First-principles data

At the r2SCAN level, a (101)-oriented surface of Rh3Pd (space group P4/mmm) shows a surface energy γ of 2.30 J m-2.

At the r2SCAN+rVV10 level, a (021)-oriented surface of TiTa2C (space group Cmmm) shows a work function Φ of 4.56 eV.

According to r2SCAN, Ba7SnW16O48 (space group Cm) has a cell volume per atom of 15.1 Å3/atom.

According to r2SCAN, a (201)-oriented surface of Fe5Ir7 (space group Cmmm) (remark: on (201), O next to Fe, H to Ir) has a DFT-r2SCAN reaction barrier for H2O dissociation from the adsorbed molecular precursor of 0.62 eV, a r2SCAN E_act for surface dissociation of H2O (gas-phase initial state) of 0.11 eV and a r2SCAN TS energy for H2O dissociation relative to the gas-phase molecule and clean surface of 0.113 eV.

At the r2SCAN level, HfSiAs (space group P4/nmm) shows a cell volume per atom of 17.7 Å3/atom.

At the r2SCAN level, Hf8Ti15TaO48 (space group Cm) (remark: the magnetic order is undecided) shows a net spin moment of 0.01 Bohr magnetons per atom.

According to HSE06, garnet-type Ca3Zn3Te2O12 has a calculated direct band gap of 4.29 eV.

According to r2SCAN, the (11-1) surface of ScMo2O6 (space group P21/c) has a work function Φ of 4.58 eV.